r²SCAN+rVV10 run on a-SiO2 with 4.1 OH/nm², etch step (*O)2SiF2 + HF(g) → (*O)SiF3 + *OH (HF breaking the Si-O back bond, with a neighbouring group of the surface as the proton's relay), Si site with initial d(Si–F) = 1.58, 1.58 Å and d(Si–O) = 1.59, 1.61 Å, 1.45 nm² supercell (remark: not checked against measurements; one patch of a glass that a learned potential made; one site of one small amorphous model; the surface is metastable, as it has a lower form) finished: adsorption energy E_ads prior to reaction, with negative values for exothermic adsorption = -0.64 eV
HSE06-D3(BJ)//r²SCAN+rVV10 with a CCSD(T) cluster correction run on Si(111), with one H on each top Si atom, etch step (*Si)GeH2Cl + HCl(g) → *SiH + GeH2Cl2(g) (HCl breaking the last Ge-Si back bond), 1.15 nm² cell (remark: not checked against measurements) finished: adsorption energy ΔE_ads of the unreacted species (more negative = more strongly bound) = -0.24 eV, ΣE(isolated products) − ΣE(isolated reactants) = -0.04 eV, energy of the adsorbed products relative to the separated reactants = -0.33 eV, E_des of the gaseous product = 0.30 eV